Simulation summary

[a mean-field microkinetic model on RPBE//rev-vdW-DF2 (worse than guessing on published processes)] AB-type thermal ALD process (A = Ir(acac)(CO)₂, B = Si₃H₈) for IrSi on Si-terminated IrSi(011) in the b < a < c setting, doses: 10 Pa for 2 s then 100 Pa for 10 s, with 5 s purges, acac: acetylacetonate (remark: this model missed its lab check; growth from the precursor alone may be false; the precursor already loosens a ligand as it lands; the model has no sink for the precursor's carbon, so any that stays limits growth; saturation is unsure, as dense layers rebuild the surface; no growth of IrSi, with solid SiO2 favoured; that may be false, as this functional puts deposition too far uphill): net per-cycle Ir growth at 100 °C = 0.00 atoms/nm², net per-cycle Si growth at 100 °C = 0.00 atoms/nm²
[a mean-field microkinetic model on optB88-vdW//rev-vdW-DF2 (worse than guessing on published processes)] thermal ALD of Ir on Ir(111) from IrCp(CO)2, then CH3CH2OH, doses: 10 Pa for 2 s then 100 Pa for 10 s, with 5 s purges (remark: this model missed its lab check; the precursor already loosens a ligand as it lands; the model has no sink for the precursor's carbon, so any that stays limits growth; no growth of Ir, with solid C favoured; that may be false, as this functional puts deposition too far uphill): net per-cycle Ir growth at 100 °C = 0.00 atoms/nm², net per-cycle Ir growth at 200 °C = 0.00 atoms/nm², net per-cycle Ir growth at 300 °C = 0.00 atoms/nm², net per-cycle Ir growth at 400 °C = 0.00 atoms/nm²